Simulation summary

With r²SCAN+rVV10, we obtain for monoclinic (P21/c) HfO2 with La on 12.5% of the cation sites and compensating vacancies on 3.12% of the O sites, with the dopants filling adjacent cation planes in turn, normal to the polar phase's b axis (stress-free, Hf28La4O62 cell) an effective number of nearest neighbors of La of 6.2, a mean bond distance of La to its bonded neighbours of 2.383 Å, an effective number of nearest neighbors of Hf of 6.5, a mean bond distance of Hf to its bonded neighbours of 2.122 Å, an effective number of nearest neighbors of O of 3.3 and a mean bond distance of O to its bonded neighbours of 2.137 Å.
With r²SCAN+rVV10, we obtain for P42/nmc tetragonal HfO₂ containing 6.25% lanthanum and 6.25% vanadium on the metal sites (relaxed lattice parameters and positions (zero stress), one Hf₂₈La₂V₂O₆₄ SQS, no configurational averaging) (remark: the tetragonal cell is distorted, and is tetragonal only on average) an effective number of nearest neighbors of La of 7.7, a mean bond distance of La to its bonded neighbours of 2.417 Å, an effective number of nearest neighbors of Hf of 6.5, a mean bond distance of Hf to its bonded neighbours of 2.132 Å, an effective number of nearest neighbors of V of 4.0 and a mean bond distance of V to its bonded neighbours of 1.742 Å.